Calculated properties

Compound & Space group & Method & Result \\
\hline
rhombohedral CdZn$_{3}$S$_{3}$Se & R3m & MACE-MPA-0 (machine-learned potential) & E$_{f}$ -0.74 eV atom⁻¹ \\
cubic ScHfCo$_{2}$ & Fm-3m & DFT (PBE) & density of states within about 0.2 eV of the Fermi energy 0.466 states/eV per atom; average Fermi velocity 4.830 10⁵ m/s; spin polarization near E$_{F}$ 46.20 %; max. atomic spin moment m$_{s}$ 0.803 Bohr magnetons \\